formula, case, functional, Hirshfeld charge on the Sc atom [e], least positive Hirshfeld charge on one ethyl ligand [e], most positive Hirshfeld charge on one ethyl ligand [e], Hirshfeld charge on the amido ligand [e], Hirshfeld spin population on the Sc atom, lowest Hirshfeld spin population on one ethyl ligand
gaseous ScEt2(NH2)⁺, "doublet, cation of: amidodiethylscandium", ωB97X-D3(BJ), 0.70, 0.02, 0.42, -0.14, 0.13, 0.01